[HSE] Rb2PdBr2Cl2 (Cmmm): theoretical band-gap energy = 2.72 eV
[HSE] triclinic C12H8CdN2O3S2 (P-1, triclinic): theoretical band-gap energy = 3.35 eV
[r²SCAN+rVV10] trigonal HgCeKCl6 (P-31c, trigonal): theoretical band-gap energy = 0.98 eV
[HSE] TiRuTe (F-43m): theoretical band-gap energy = 1.67 eV
[HSE] CoTi2S4 (C2/m): theoretical band-gap energy = 0.08 eV
[r²SCAN] orthorhombic ScCuSrSeS2 (Cmcm, orthorhombic): theoretical band-gap energy = 1.06 eV
[r²SCAN] orthorhombic AlAu4Sr (Cmcm, orthorhombic): theoretical band-gap energy = 0.00 eV
[HSE] BaGa2Si2 (Pnma): theoretical band-gap energy = 0.00 eV
[r²SCAN+U] CuMnWO6 (P42nm): theoretical band-gap energy = 0.14 eV
[r²SCAN] CaRuB4 (Cmmm): theoretical band-gap energy = 0.00 eV
[HSE] trigonal SnCsAsBr6 (P312, trigonal): theoretical band-gap energy = 3.01 eV
[r²SCAN] tetragonal IrSrNa2O4 (I-4m2, tetragonal): theoretical band-gap energy = 1.10 eV
[r²SCAN] monoclinic Al2Mo3Ge4 (C2, monoclinic): theoretical band-gap energy = 0.00 eV
[r²SCAN] tetragonal SnAg5Mg4 (P4/mmm, tetragonal): theoretical band-gap energy = 0.00 eV
[HSE] triclinic Eu(H2PO4)2·H2O (P-1, triclinic): theoretical band-gap energy = 2.66 eV
[HSE] monoclinic HgK3F6 (P21/c, monoclinic): theoretical band-gap energy = 1.49 eV
[GW (G₀W₀@r²SCAN)] AgBS2 (I-42d): theoretical band-gap energy = 3.18 eV
[r²SCAN+rVV10] monoclinic C12H14Br2CuN2 (P21/c, monoclinic): theoretical band-gap energy = 1.31 eV
[HSE] rhombohedral Be2ZnKF8 (R-3, rhombohedral): theoretical band-gap energy = 0.07 eV
[r²SCAN] NpMgPd6 (P4/mmm): theoretical band-gap energy = 0.00 eV
[HSE] orthorhombic FeKCl3 (Pnma, orthorhombic): theoretical band-gap energy = 3.90 eV
[HSE] cubic Pb4Ag3F12 (Im-3, cubic): theoretical band-gap energy = 0.00 eV
[r²SCAN] orthorhombic NbRb2O2F3 (Pnma, orthorhombic): theoretical band-gap energy = 3.63 eV
[r²SCAN+rVV10] monoclinic Cs4OBrF (P21/m, monoclinic): theoretical band-gap energy = 1.95 eV